First-principles data

[DFT (PBEsol)] Ba3SeO6 in #148 (remark: doubtful): hole effective mass (harmonic mean over directions) = 3.652 m0
[r2SCAN meta-GGA] RaMoF6 in #166: V/N = 15.7 A^3/atom
[r2SCAN meta-GGA] ordered PdTe0.5Se0.5S in #1, P1 ordering, 44% unlike pairs (remark: doubtful: it includes the strain energy of another functional's geometry): energy per atom referenced to the P21 atomic arrangement = -5.994 meV/atom
[PBEsol+DMFT] CoSn4 in #125, under biaxial strain of +0.5% in the (001) plane: largest local d moment surviving at long times in the paramagnet = 0.127 μ_B, instantaneous d-shell moment (maximum over sites) = 1.365 μ_B, mass enhancement m*/m = 1.194
[r2SCANh] open-framework elemental silicon (Si24), under uniaxial strain of +1.6% in the [001] direction, other dimensions fixed: theoretical bandgap energy = 1.16 eV [observed: unstrained Si (Si24, orthorhombic, Cmcm): band gap 1.3 eV (direct, approximate value)]
[LAK] ZrTi2PdSi4 in #6, under biaxial strain of +1.6% in the (010) plane: density of electronic states g(E) within roughly 0.2 eV on either side of the Fermi level = 0.409 states/eV per atom
[r2SCAN meta-GGA] Mg2AgGaTe3Se in #1: energy per atom referenced to the Cm-ordered phase with 67% unlike pairs = 9.090 meV/atom
[DFT (PBEsol)] IrPt4Ag3 in #156: magnetic moment per atom = 0.03 μ_B/atom
[DFT (PBEsol)] Nb3Zr2W3 in Immm: Debye temperature ΘD from the average sound velocity = 261.7 K
[HSE06+D3(BJ)] C7H8N4Se in #4: V/N = 10.5 A^3/atom
[DFT (PBEsol)] Ta4PdCu in #123 (remark: doubtful: the cell is unstable against strain in DFT): elastic constant C11 = 312.4 GPa, elastic constant C12 = 156.3 GPa, elastic constant C13 = 150.5 GPa, elastic constant C33 = 317.8 GPa, elastic constant C44 = 71.29 GPa
[DFT (PBEsol)] Rb2Ag2ZrSe4 in #21, at 2 GPa: onset of the high-absorption region (α ≥ 10/μm) = 2.504 eV, spectral reflectance at 589 nm = 26.32 %, refractive index n (λ = 589 nm) = 3.100, extinction coefficient at 589 nm = 0.136, refractive index n (λ = 193 nm) = 2.143, extinction coefficient at 193 nm = 1.409
[MACE-MPA-0 (machine-learned potential)] CrPt6Sb in P4/mmm: elastic constant C44 = 42.96 GPa, VRH Poisson's ratio = 0.396, polycrystalline longitudinal sound velocity = 3.896 km s⁻¹, polycrystalline shear wave velocity = 1.620 km s⁻¹, Debye temperature ΘD from the average sound velocity = 216.2 K
[DFT (PBEsol)] Cr2NbVO8 in #10: density of electronic states g(E) within roughly 0.4 eV on either side of the Fermi level = 0.328 states/eV per atom, DOS spin polarization near EF = 91.37 %, maximum local spin moment = 2.415 μ_B
[DFT (PBEsol)] α-Sr2VO4, under biaxial strain of +1.5% in the (001) plane: density of electronic states g(E) within roughly 0.2 eV on either side of the Fermi level = 0.387 states/eV per atom, DOS spin polarization near EF = 84.65 %, maximum local spin moment = 0.745 μ_B, energy difference ΔE with respect to the unstrained lattice = 4.705 meV/atom, average in-plane stress (tensile positive) = 3.644 GPa
[rev-vdW-DF2] HfSSe in P63mc: theoretical smallest direct gap = 1.506 eV
[LDA (VWN)] cubic CaSiO3 perovskite in Pm-3m, -4.5% uniaxial strain along [001], other dimensions held: conduction-band effective mass = 0.46 m0
[r2SCAN meta-GGA] Ti2CrIr2NiIn2 in #115 (remark: doubtful): lowest optical-branch frequency at the BZ center (negative for an imaginary mode) = 35.33 cm-1
[PBEsol+SOC] U2NiZnSn2 in P-6m2, +3% biaxial strain in the (0001) plane, other dimensions held: density of electronic states g(E) within roughly 0.2 eV on either side of the Fermi level = 1.668 states/eV per atom, maximum local spin moment = 2.170 μ_B, largest magnitude of the atomic orbital moment μL = 1.227 μ_B
[PET-OMAD-S (machine-learned potential)] Hf4MnRh3 in #123, +2.4% [110] uniaxial strain: V/N = 16.6 A^3/atom
[HSE06+D3(BJ)] C10H10F6IN2P in #12, biaxially strained by -1.5% in the (100) plane, cell otherwise fixed: theoretical bandgap energy = 4.67 eV
[DFT (PBEsol)] CoNi5 in P4/mmm, +0.5% biaxial strain in the (001) plane: V/N = 10.4 A^3/atom
[PBEsol+SOC] MgCdZn2O4 in Cmmm: conduction-band effective mass = 0.18 m0
[DFT (PBEsol)] Ti2Mo8AlNi in #2: bulk modulus B = 213 GPa
[MACE-MPA-0 (machine-learned potential)] InCuGa2O4 in #187: V/N = 12.4 A^3/atom
[DFT (PBEsol)] MnIr2In4 in #166 (remark: not the ground state): elastic constant C13 = 83.32 GPa, elastic constant C33 = 224.8 GPa, elastic constant C44 = 42.82 GPa, maximum local spin moment = 3.518 μ_B, VRH Poisson's ratio = 0.374, polycrystalline longitudinal sound velocity = 4.011 km s⁻¹
[r2SCAN meta-GGA] Cr3Re4 in #139: V/N = 13.3 A^3/atom
[PET-OMat-S (machine-learned potential)] LaAu2CdGa2 in P-3m1: lowest optical-branch frequency at the BZ center (negative for an imaginary mode) = 31.07 cm-1
[OFR2] VAu7 in #139, at the lattice parameters of VPd7: density of electronic states g(E) within roughly 0.2 eV on either side of the Fermi level = 0.412 states/eV per atom, DOS spin polarization near EF = 32.40 %, maximum local spin moment = 1.944 μ_B
[SG4] K8AgAuBr6 in #71 (remark: doubtful: it includes the strain energy of another functional's geometry): enthalpy of formation = -1.24 eV/atom
[r2SCAN meta-GGA] Sc2TiInO6 in R3, at 2 GPa: magnetic moment per atom = 0.10 μ_B/atom
[SevenNet-0 (machine-learned potential)] Ti2Cr6C4AsP3 in #8: lowest optical-branch frequency at the BZ center (negative for an imaginary mode) = 80.01 cm-1